| compound | system | method | remark | log10 of the uptake selectivity for Cu(111) over SiOCH (ratio of rates) at 150 °C | log10 of the uptake selectivity for Cu(111) over SiOCH (ratio of rates) at 250 °C | log10 of the uptake selectivity for Cu(111) over SiOCH (ratio of rates) at 350 °C |
|---|---|---|---|---|---|---|
| bare Cu(111) versus methylated amorphous SiO₂ (a model of SiOCH), with 2.8 Si-CH₃ and 1.4 OH per nm² | initial uptake of bis(N,N'-diisopropylacetamidinato)cobalt with no inhibitor, partial pressure of the precursor: 10 Pa | transition-state theory on rev-vdW-DF2//r²SCAN+rVV10 (no better than guessing on published processes) | this method missed its lab check on sticking probabilities; first steps on ideal surfaces, not a film's selectivity; one patch of a glass that a learned potential made; the slab may have a lower form; this approach missed its lab check on selectivity; uptake on Cu(111) may be too high | -0.1 | -0.4 | -0.5 |